Calculated properties

RPBE + transition-state theory with r²SCAN vibrations run on the Si vacancy on Mo/Si-terminated C11b MoSi2(110), ideal cut (remark: the same calculation in r2SCAN missed its lab check on pure metals' adatoms; this ideal face wouldn't be stable in equilibrium; may not be converged with the cell's size) finished: log10 of the surface mass-transport diffusivity δD (cm³/s) at 100 °C along [-110], stoichiometric crystal = -31.9, log10 of the surface mass-transport diffusivity δD (cm³/s) at 300 °C along [-110], stoichiometric crystal = -24.4, log10 of the surface mass-transport diffusivity δD (cm³/s) at 400 °C along [-110], stoichiometric crystal = -22.4